{"formula": "amorphous ternary oxide containing indium and gallium in a mole ratio of 2 to 1", "case": "O atom (bonded to 1 In and 2 Ga; 3.15 Å from the defect) at an O vacancy (charge +2; the missing O was bonded to 2 In and 1 Ga; nearest metals Ga at 1.9 Å, In at 2.5 Å, In at 2.8 Å, In at 3.2 Å and In at 3.6 Å)", "xc": "HSE06 on r2SCAN geometries", "remark": "such values missed their lab check; a learned potential made the glass; includes a lasting rearrangement of the glass", "¹⁷O quadrupolar coupling constant C_Q [MHz]": 6.05}
{"formula": "amorphous ternary oxide containing indium and gallium in a mole ratio of 1 to 2", "case": "O atom (bonded to 2 In and 2 Ga; 3.25 Å from the defect) at interstitial H (charge -1; as a hydroxyl; nearest metals In at 2.5 Å, In at 2.5 Å, In at 2.5 Å, Ga at 2.9 Å and Ga at 3.1 Å)", "xc": "HSE06 on r2SCAN geometries", "remark": "such values missed their lab check; a learned potential made the glass; metals trap two of the electrons, and in HSE06 such forms are almost never as stable as charge +1; includes a lasting rearrangement of the glass", "¹⁷O quadrupolar coupling constant C_Q [MHz]": 2.90}
{"formula": "a-In–Ga–Zn–O with cation ratio In:Ga:Zn = 2:1:2", "case": "O atom (of a hydroxyl; neighbours Ga at 1.86 Å (which has 4 O), Zn at 2.00 Å (4 O); H at 0.975 Å; 0.97 Å from the defect) at interstitial H (charge +1; as a hydroxyl; nearest metals Ga at 2.4 Å, Zn at 2.4 Å, Ga at 2.9 Å, Zn at 3.0 Å and In at 3.3 Å)", "xc": "r2SCAN", "remark": "such values missed their lab check; a learned potential made the glass", "¹⁷O quadrupolar coupling constant C_Q [MHz]": -6.23, "EFG tensor asymmetry": 0.83}
{"formula": "amorphous ternary oxide containing indium and gallium in a mole ratio of 1 to 1", "case": "O atom (bonded to 1 In and 2 Ga; 3.65 Å from the defect) at an O vacancy with one H 2.1 Å away (charge -1; as H on metal; the missing O was bonded to 1 In and 2 Ga; the metals nearest to the vacant site are Ga at 1.4 Å, In at 1.7 Å, Ga at 2.5 Å, Ga at 3.4 Å and Ga at 3.4 Å)", "xc": "r2SCAN", "remark": "such values missed their lab check; a learned potential made the glass; the structure isn't a minimum in HSE06; metals trap two of the electrons, and in HSE06 such forms are almost never as stable as charge +1", "¹⁷O quadrupolar coupling constant C_Q [MHz]": 6.29, "EFG tensor asymmetry": 0.34}
{"formula": "amorphous ternary oxide containing gallium and zinc in a mole ratio of 2 to 1", "case": "O atom (bonded to 3 Ga; to 4 Ga without the defect; 1.96 Å from the defect) at interstitial H (charge -1; as a hydroxyl; nearest metals Zn at 2.2 Å, Zn at 2.5 Å, Ga at 2.5 Å, Ga at 2.7 Å and Ga at 2.7 Å)", "xc": "HSE06 on r2SCAN geometries", "remark": "such values missed their lab check; a learned potential made the glass; the structure isn't a minimum in HSE06; metals trap two of the electrons; includes a lasting rearrangement of the glass", "¹⁷O quadrupolar coupling constant C_Q [MHz]": 4.25}
{"formula": "a-In–Ga–Zn–O with cation ratio In:Ga:Zn = 3:1:2", "case": "O atom (bonded to 2 In, 1 Ga and 1 Zn; 3.73 Å from the defect) at an O vacancy (charge 0; the missing O was bonded to 3 In and 1 Ga; nearest metals In at 1.9 Å, In at 2.1 Å, In at 2.3 Å, Ga at 2.9 Å and Zn at 3.3 Å)", "xc": "HSE06 on r2SCAN geometries", "remark": "such values missed their lab check; a learned potential made the glass; the sign means little, as η is near 1", "¹⁷O quadrupolar coupling constant C_Q [MHz]": -0.96}
{"formula": "a-In–Ga–Zn–O with cation ratio In:Ga:Zn = 1:3:6", "case": "O atom (bonded to 2 Ga and 1 Zn; 2.82 Å from the defect) at interstitial H (charge -1; as a hydroxyl; nearest metals Zn at 2.3 Å, Zn at 2.5 Å, Ga at 2.6 Å, Ga at 2.6 Å and Zn at 2.7 Å)", "xc": "r2SCAN", "remark": "such values missed their lab check; a learned potential made the glass; it may ionize in a larger cell; metals trap two of the electrons, and in HSE06 such forms are almost never as stable as charge +1; the sign means little, as η is near 1", "¹⁷O quadrupolar coupling constant C_Q [MHz]": 5.18, "EFG tensor asymmetry": 0.94}
{"formula": "amorphous ternary oxide containing indium and zinc in a mole ratio of 1 to 3", "case": "O atom (bonded to 4 Zn; 3.55 Å from the defect) at an O vacancy (charge 0; the missing O was bonded to 4 Zn; nearest metals Zn at 1.6 Å, Zn at 1.8 Å, Zn at 1.9 Å, Zn at 2.1 Å and Zn at 3.5 Å)", "xc": "LAK on r2SCAN geometries", "remark": "such values missed their lab check; a learned potential made the glass", "¹⁷O quadrupolar coupling constant C_Q [MHz]": -2.70}